Calculated properties

Crystal & Symmetry & System & Method & Remark & Result \\
\hline
HfTaNi4Si4 & #65 & at 20 GPa & PET-OMAD-S (machine-learned potential) & - & frequency of the lowest Γ-point optical mode (negative values denote imaginary frequencies) 90.15 cm^-1 \\
marcasite FeTe2 & #58 & at 3 GPa & HSE06 hybrid DFT & - & theoretical lowest direct bandgap 1.417 eV \\
Sr6S5Te & #12 & - & DFT (PBEsol) & - & bulk elastic modulus 49 GPa \\
TiCu2Al & #225 & +1.5% uniaxial strain along [110] & PET-OMat-S (machine-learned potential) & without LO-TO splitting & highest-frequency Γ mode without LO–TO splitting 288 cm^-1 \\
beta-ZrSi & #63 & - & DFT (PBEsol) & - & density of states within about 0.2 eV of the Fermi energy 0.279 states/eV per atom; mean Fermi velocity ⟨vF⟩ 4.997 10⁵ m/s; modulus of rigidity (Hill average) 97.40 GPa; isotropic Young's modulus in the Voigt–Reuss–Hill (VRH) scheme 240.8 GPa; Poisson's ratio (Voigt–Reuss–Hill average) 0.236; polycrystalline P-wave velocity 7.011 km s⁻¹ \\
B2 RuAl & - & +4.5% shear strain between [001] and [110] & HSE06 hybrid DFT & - & frequency of the lowest Γ-point optical mode (negative values denote imaginary frequencies) 286.8 cm^-1 \\
NbFe2In & #225 & +2% biaxial strain in the (110) plane, other dimensions held & MACE-MPA-0 (machine-learned potential) & - & strain energy 12.58 meV/atom; mean in-plane stress σ∥ (positive = tensile) 6.349 GPa \\
W4TiC5 & P-6m2 & - & DFT (PBEsol) & without LO-TO splitting & highest-frequency Γ mode without LO–TO splitting 740 cm^-1 \\
Ti4NiAg & #123 & - & HSE06 hybrid DFT & without LO-TO splitting & highest-frequency Γ mode without LO–TO splitting 326 cm^-1 \\
InAl2NAs2 & Cm & at 8 GPa & HSE06 hybrid DFT & - & V/N 17.9 Å³/atom \\
KY2NbO6 & #12 & - & MACE-MPA-0 (machine-learned potential) & - & frequency of the lowest Γ-point optical mode (negative values denote imaginary frequencies) 77.41 cm^-1 \\
SnGe2SiO8 & #12 & - & DFT-LDA & - & theoretical lowest direct bandgap 2.031 eV \\
GeSi7 & Cm & -0.8% biaxial strain in the (001) plane & DFT (PBEsol) & without LO-TO splitting & highest-frequency Γ mode without LO–TO splitting 508 cm^-1 \\
AuLaO2 & #194 & - & r2SCAN+D4 & - & theoretical band gap 0.41 eV \\
Cd4Hg2STe5 & #156 & -2% biaxial strain in the (0001) plane & r2SCAN meta-GGA & - & lattice parameter a 4.479 Å; unit-cell parameter c 22.71 Å; crystal density 6.401 g/cc; mean NN distance 2.747 Å; shortest bond length from S to its first coordination sphere 2.535 Å; maximum first-shell bond length around sulfur 2.671 Å \\
VCuPd2 & #123 & - & DFT (PBEsol) & - & V/N 13.3 Å³/atom \\
ZrRhNiCu & #47 & - & HSEsol & - & frequency of the lowest Γ-point optical mode (negative values denote imaginary frequencies) 152.7 cm^-1 \\
MgGeN2 & #122 & - & DFT (PBEsol) & - & V/N 11.8 Å³/atom \\
Ca5NbO6 & #12 & - & vdW-DF-cx & doubtful: it includes the strain energy of another functional's geometry & formation energy from the elements -2.83 eV atom⁻¹ \\
HfTi2S6 & #162 & - & rVV10 & - & frequency of the lowest Γ-point optical mode (negative values denote imaginary frequencies) 44.60 cm^-1 \\
AlB6N4P3 & #160 & -1.5% biaxial strain in the (0001) plane & MACE-MPA-0 (machine-learned potential) & - & frequency of the lowest Γ-point optical mode (negative values denote imaginary frequencies) 88.19 cm^-1 \\
Hg4S3Se & I4/mmm & - & optB88-vdW & without LO-TO splitting & highest-frequency Γ mode without LO–TO splitting 220 cm^-1 \\
Heusler FeCo2Sn & #225 & - & PBEsol+SOC & - & density of states within about 0.2 eV of the Fermi energy 1.186 states/eV per atom; maximum site-projected spin moment 2.900 μB; maximum absolute local orbital moment 0.081 μB \\
AgCd2AlSe4 & #121 & - & N12 & - & theoretical lowest direct bandgap 0.885 eV \\